{"formula": "K2HfNbO6", "sg": "Fm-3m", "xc": "MACE-MPA-0 (machine-learned potential)", "remark": "without LO-TO splitting", "highest-frequency Γ mode without LO–TO splitting [1/cm]": 791}
{"formula": "TiNiAl2", "sg": "#123", "xc": "r²SCAN", "remark": "without LO-TO splitting", "highest-frequency Γ mode without LO–TO splitting [1/cm]": 412}
{"formula": "A15 Mo3Sn", "sg": "#223", "case": "-1% (001) biaxial strain", "xc": "r²SCAN", "remark": "without LO-TO splitting", "highest-frequency Γ mode without LO–TO splitting [1/cm]": 254}
{"formula": "SrOBr", "sg": "C2/m", "xc": "r²SCAN+D3(BJ)", "remark": "without LO-TO splitting", "highest-frequency Γ mode without LO–TO splitting [1/cm]": 853}
{"formula": "Zn4Pt2GaSi", "sg": "P-6m2", "xc": "GGA-PBEsol", "remark": "without LO-TO splitting", "highest-frequency Γ mode without LO–TO splitting [1/cm]": 316}
{"formula": "Ca3N2", "sg": "#164", "case": "+1.2% (10-10) biaxial strain", "xc": "r²SCAN", "remark": "without LO-TO splitting", "highest-frequency Γ mode without LO–TO splitting [1/cm]": 421}
{"formula": "CsZn4BiAs2", "sg": "#123", "case": "uniaxial [001] strain of -1%", "xc": "HSE", "remark": "without LO-TO splitting", "highest-frequency Γ mode without LO–TO splitting [1/cm]": 216}
{"formula": "Mg2Zn4S3Te3", "sg": "P3m1", "xc": "r²SCAN", "remark": "without LO-TO splitting", "highest-frequency Γ mode without LO–TO splitting [1/cm]": 386}